MnZrSnO₆ (space group No. 102) was studied in r²SCAN+U, where its occupation n_3d per Mn atom equals 4.7, its band center ε_3d − E_VBM of occupied Mn states equals -4.15 eV, its occupation n_4d per Zr atom equals 1.7, its band center ε_4d − E_VBM of occupied Zr states equals -3.53 eV, its occupation n_5s per Sn atom equals 0.6 and its band center ε_5s − E_VBM of occupied Sn states equals -6.80 eV.
Within r²SCAN, Sc4SbS3 (space group P63/mmc) is found to have an occupation n_3p per S atom of 4.8 and a band center ε_3p − EF of occupied S states of -5.55 eV.
Within r²SCAN, Ba₄Nb₄O₁₁ (space group No. 65) is found to have an occupation n_5p per Ba atom of 5.9, a band center ε_5p − EF of occupied Ba states of -13.82 eV, an occupation n_4d per Nb atom of 3.0, a band center ε_4d − EF of occupied Nb states of -4.52 eV, an occupation n_2p per O atom of 5.0 and a band center ε_2p − EF of occupied O states of -5.63 eV.
Sr₂Ru₂GeN (space group No. 71) was studied in r²SCAN, where its occupation n_4d per Ru atom equals 7.4, its band center ε_4d − EF of occupied Ru states equals -2.05 eV, its occupation n_4s per Ge atom equals 1.5, its band center ε_4s − EF of occupied Ge states equals -8.97 eV, its occupation n_4p per Ge atom equals 3.1 and its band center ε_4p − EF of occupied Ge states equals -2.95 eV.
La₂PdAu₃Zn₄ (space group No. 115) was studied in r²SCAN, where its occupation n_5d per Au atom equals 9.7, its band center ε_5d − EF of occupied Au states equals -5.01 eV, its occupation n_3d per Zn atom equals 10 and its band center ε_3d − EF of occupied Zn states equals -7.45 eV.
Within r²SCAN, Ti₂Rh₅ZnB₂ (space group No. 127) is found to have an occupation n_2p per B atom of 2.5 and a band center ε_2p − EF of occupied B states of -4.91 eV.
AuIn₃Ga₃Ge₂ (space group No. 189) was studied in r²SCAN, where its occupation n_5d per Au atom equals 9.5, its band center ε_5d − EF of occupied Au states equals -5.52 eV, its occupation n_5s per In atom equals 1.3, its band center ε_5s − EF of occupied In states equals -4.37 eV, its occupation n_5p per In atom equals 1.5 and its band center ε_5p − EF of occupied In states equals -4.51 eV.
Within r²SCAN+rVV10, RbLa₂Br₇ (space group No. 65) is found to have an occupation n_4p per Rb atom of 6.0, a band center ε_4p − E_VBM of occupied Rb states of -10.11 eV, an occupation n_5d per La atom of 1.6, an occupation n_4f per La atom of 0.2, a band center ε_4f − E_VBM of occupied La states of -1.42 eV and an occupation n_4p per Br atom of 5.4.
Within r²SCAN+rVV10, K₃La₃PaS₈ (space group No. 166) is found to have an occupation n_5f per Pa atom of 1.8, a band center ε_5f − E_VBM of occupied Pa states of -1.28 eV, an occupation n_3p per S atom of 4.7 and a band center ε_3p − E_VBM of occupied S states of -3.36 eV.
Sr₃In₃Ga₈ (space group No. 71) was studied in r²SCAN, where its occupation n_5s per In atom equals 1.2, its band center ε_5s − EF of occupied In states equals -5.12 eV, its occupation n_5p per In atom equals 2.0, its band center ε_5p − EF of occupied In states equals -3.13 eV, its occupation n_4s per Ga atom equals 1.2 and its band center ε_4s − EF of occupied Ga states equals -6.31 eV.
Within r²SCAN+rVV10, Ba₃AgBi₆Se₁₃ (space group No. 11) is found to have an occupation n_6p per Bi atom of 2.3, an occupation n_4p per Se atom of 4.8 and a band center ε_4p − EF of occupied Se states of -2.10 eV.
Within r²SCAN, NbAgIn₂ (space group No. 123) is found to have an occupation n_5p per In atom of 2.2 and a band center ε_5p − EF of occupied In states of -3.76 eV.